Computed values

Calculations on the elementary step BHOC(CH3)(CHC(CH3)(O))(ads) → acac(ads) + BH(ads) on the Ru(10-15) surface (acac: acetylacetonate) with harmonic transition-state theory on optB88-vdW//rev-vdW-DF2 (remark: the same calculation in rev-vdW-DF2 missed its lab check on barriers) yield a log10 of the forward rate constant in s⁻¹ (200 °C) of 6.8, a log10 of the forward rate constant in s⁻¹ (300 °C) of 8.0, a log10 of the forward rate constant in s⁻¹ (400 °C) of 8.8 and a log10 of the backward rate constant in s⁻¹ (300 °C, per site at unit coverages) of 6.3.

With harmonic transition-state theory on optB88-vdW//rev-vdW-DF2, we obtain for the reaction MoO2(acac)2* → MoO(acac)2* + O* on Mo(321) (acac: acetylacetonate) (remark: the same calculation in rev-vdW-DF2 missed its lab check on barriers; the barrier may be far too high, as the path may not begin at the reactant's lowest pose) a log10 of the forward rate constant in s⁻¹ (200 °C) of -1.5, a log10 of the forward rate constant in s⁻¹ (300 °C) of 1.0, a log10 of the forward rate constant in s⁻¹ (400 °C) of 2.8, a log10 of the backward rate constant in s⁻¹ (300 °C, per site at unit coverages) of -12.5 and a log10 of the reaction probability per collision from the gas (300 °C) of 0.0.

Calculations on the elementary step PF* → F* + P* on the Ni-terminated (100) surface of δ-phase Ni2Si in the b < a < c axis setting with harmonic transition-state theory on RPBE//rev-vdW-DF2 yield a log10 of the forward rate constant in s⁻¹ (200 °C) of 5.1, a log10 of the forward rate constant in s⁻¹ (300 °C) of 6.4 and a log10 of the forward rate constant in s⁻¹ (400 °C) of 7.3.

With harmonic transition-state theory on optB88-vdW//rev-vdW-DF2, we obtain for CCH2CHC(a) → CCHCHC(a) + H(a) on the Ir(211) facet (remark: the same calculation in rev-vdW-DF2 missed its lab check on barriers) a log10 of the forward rate constant in s⁻¹ (200 °C) of 2.6, a log10 of the forward rate constant in s⁻¹ (300 °C) of 4.4, a log10 of the forward rate constant in s⁻¹ (400 °C) of 5.7 and a log10 of the backward rate constant in s⁻¹ (300 °C, per site at unit coverages) of 2.1.

With harmonic transition-state theory on r2SCAN+rVV10//rev-vdW-DF2, we obtain for the Ti(NH)Cl2*-to-Ti(HCl)NCl* step over the N/Ti-terminated TiN(100) facet (remark: the same calculation in rev-vdW-DF2 missed its lab check on barriers) a log10 of the forward rate constant in s⁻¹ (200 °C) of -19.2, a log10 of the forward rate constant in s⁻¹ (300 °C) of -13.5, a log10 of the forward rate constant in s⁻¹ (400 °C) of -9.4 and a log10 of the backward rate constant in s⁻¹ (300 °C) of 12.2.

Calculations on the reaction TiF4* + H* → TiF3* + HF* on Si-terminated C49-TiSi2(021) (axes a < c < b) with harmonic transition-state theory on r2SCAN+rVV10//rev-vdW-DF2 (remark: the same calculation in rev-vdW-DF2 missed its lab check on barriers; only an estimate, as no saddle converged) yield a log10 of the forward rate constant in s⁻¹ (200 °C, per site at unit coverages) of -6.2, a log10 of the forward rate constant in s⁻¹ (300 °C, per site at unit coverages) of -2.8 and a log10 of the forward rate constant in s⁻¹ (400 °C, per site at unit coverages) of -0.4.

Calculations on the reaction TiCl2* + H* → TiCl* + HCl* on Si-terminated TiSi(210) (axes b < c < a) with harmonic transition-state theory on rev-vdW-DF2 (remark: this method missed its lab check on barriers; a stray imaginary mode, so a lower structure may lie near; no saddle was found on the path) yield a log10 of the forward rate constant in s⁻¹ (200 °C, per site at unit coverages) of -12.2, a log10 of the forward rate constant in s⁻¹ (300 °C, per site at unit coverages) of -7.2, a log10 of the forward rate constant in s⁻¹ (400 °C, per site at unit coverages) of -3.6 and a log10 of the backward rate constant in s⁻¹ (300 °C, per site at unit coverages) of 12.3.

With harmonic transition-state theory on RPBE//rev-vdW-DF2, we obtain for the reaction Ta(CH3O)4* → Ta(CH3O)3* + CH3O* on Al-terminated Al3Ta(110) a log10 of the forward rate constant in s⁻¹ (200 °C) of 7.6, a log10 of the forward rate constant in s⁻¹ (300 °C) of 8.8, a log10 of the forward rate constant in s⁻¹ (400 °C) of 9.6 and a log10 of the backward rate constant in s⁻¹ (300 °C, per site at unit coverages) of 10.3.

With harmonic transition-state theory on r2SCAN+rVV10//rev-vdW-DF2, we obtain for the reaction NiH(tmeda)Cl* + H* → Ni(tmeda)Cl* + H2* on Al/Ni-terminated NiAl(110) (tmeda: tetramethylethylenediamine) (remark: the same calculation in rev-vdW-DF2 missed its lab check on barriers; only an estimate, as no saddle converged; further bonds break past the saddle) a log10 of the forward rate constant in s⁻¹ (200 °C, per site at unit coverages) of 2.3, a log10 of the forward rate constant in s⁻¹ (300 °C, per site at unit coverages) of 4.4, a log10 of the forward rate constant in s⁻¹ (400 °C, per site at unit coverages) of 5.9 and a log10 of the backward rate constant in s⁻¹ (300 °C, per site at unit coverages) of 9.9.

Calculations on decomposition of adsorbed CHCCHCHC to adsorbed CCHCHC and adsorbed CH on the Ni(111) surface with harmonic transition-state theory on rev-vdW-DF2 (remark: this method missed its lab check on barriers) yield a log10 of the forward rate constant in s⁻¹ (200 °C) of 1.4, a log10 of the forward rate constant in s⁻¹ (300 °C) of 3.4, a log10 of the forward rate constant in s⁻¹ (400 °C) of 4.8 and a log10 of the backward rate constant in s⁻¹ (300 °C, per site at unit coverages) of 6.7.

Calculations on CH3CNHCH2(a) → CH3CNHCH(a) + H(a) on the Rh(111) facet with harmonic transition-state theory on r2SCAN+rVV10//rev-vdW-DF2 (remark: the same calculation in rev-vdW-DF2 missed its lab check on barriers; the slab's lower magnetic state isn't used) yield a log10 of the forward rate constant in s⁻¹ (200 °C) of 10.2, a log10 of the forward rate constant in s⁻¹ (300 °C) of 10.8, a log10 of the forward rate constant in s⁻¹ (400 °C) of 11.3 and a log10 of the backward rate constant in s⁻¹ (300 °C, per site at unit coverages) of 6.7.

Calculations on Mo(NH)(OH)* dissociation to Mo(OH)* + NH* on β-Mo2N(001) (Mo/N termination) with harmonic transition-state theory on optB88-vdW//rev-vdW-DF2 (remark: the same calculation in rev-vdW-DF2 missed its lab check on barriers) yield a log10 of the forward rate constant in s⁻¹ (200 °C) of -0.3, a log10 of the forward rate constant in s⁻¹ (300 °C) of 2.3, a log10 of the forward rate constant in s⁻¹ (400 °C) of 4.1 and a log10 of the backward rate constant in s⁻¹ (300 °C, per site at unit coverages) of 7.2.

Calculations on the reaction Al(CH3)2* + CuCl* → Al(CH3)2Cl* + Cu* on Cu(111) with harmonic transition-state theory on rev-vdW-DF2 (remark: this method missed its lab check on barriers; the path may rise further; a lower minimum lies just before the saddle; only an estimate, as no saddle converged) yield a log10 of the forward rate constant in s⁻¹ (200 °C, per site at unit coverages) of 12.8, a log10 of the forward rate constant in s⁻¹ (300 °C, per site at unit coverages) of 12.7 and a log10 of the forward rate constant in s⁻¹ (400 °C, per site at unit coverages) of 12.7.

Calculations on CH2NH2* → CH2NH* + H* on Co/Si-terminated CoSi2(110) with harmonic transition-state theory on RPBE//rev-vdW-DF2 yield a log10 of the forward rate constant in s⁻¹ (200 °C) of 6.0, a log10 of the forward rate constant in s⁻¹ (300 °C) of 7.3, a log10 of the forward rate constant in s⁻¹ (400 °C) of 8.2 and a log10 of the backward rate constant in s⁻¹ (300 °C, per site at unit coverages) of 5.2.

Calculations on *AlH(CH3)2 + *IrF6 → *AlH(CH3)2F + *IrF5 on the mixed Al/Ir-terminated IrAl(110) surface with harmonic transition-state theory on optB88-vdW//rev-vdW-DF2 (remark: the same calculation in rev-vdW-DF2 missed its lab check on barriers; a bond is so stretched that an adsorbate may be little more than its pieces; the surface itself rearranges; the barrier may be far too high, as the path may not begin at the reactant's lowest pose; the saddle is mainly another motion than the bond's breaking; further bonds break past the saddle) yield a log10 of the forward rate constant in s⁻¹ (200 °C, per site at unit coverages) of 3.4, a log10 of the forward rate constant in s⁻¹ (300 °C, per site at unit coverages) of 5.0 and a log10 of the forward rate constant in s⁻¹ (400 °C, per site at unit coverages) of 6.1.